bare (001)-oriented monoclinic ZrO<sub>2</sub> surface, ordered monolayer of the sulfonic acid C10H5F17O3S (R-SO3H → RSO3* + H*, R = 1H,1H,2H,2H-perfluorodecyl, H* on a surface anion) by rev-vdW-DF2 (remark: not checked against measurements; the surface may rebuild to a lower form; a small difference, which magnifies errors; at one density or more, includes a rearrangement of the surface) -> incremental reaction energy per added molecule (1.86 → 2.48 nm⁻², negative if exothermic) -3.2 eV, incremental reaction energy per added molecule (2.48 → 3.73 nm⁻², negative if exothermic) -3.3 eV